First-principles data

* [NbO(C6H5O2)(OH)2(H2O)] in aqueous solution, distorted octahedral, singlet, ligand bound by 1 phenolic O and 1 phenolic OH, protonated at coordinated phenolic O; ligand, in any protonation state: catecholate: ωB97M-V/SMD//B3LYP-D4 with no outer waters Wiberg bond order from Nb to the ligand's phenolic O 0.66, Wiberg bond order from Nb to the ligand's phenolic OH 0.15, Wiberg bond order from Nb to oxo 1.81, lowest Wiberg bond order from Nb to hydroxide 0.82, highest Wiberg bond order from Nb to hydroxide 0.84, Wiberg bond order from Nb to water 0.27